Within DFT (r2SCAN), the (20-21) surface of Al3N4Ta in P6_3mc, #186 (remark: may be polar) is found to have a surface energy σ of 2.28 J m-2.

Within DFT (r2SCAN), Mn3NZn antiperovskite is found to have an elastic shear modulus of 79 GPa and an E of 197 GPa.

inverse spinel O4SnZn2 in Imma, #74 was studied in DD-r²SCANH with spin-orbit coupling, where its calculated Eg equals 3.96 eV.

Within DFT (r2SCAN), the (10-1) surface of Co2PtGe4As2 in P21/c is found to have a WF of 4.64 eV.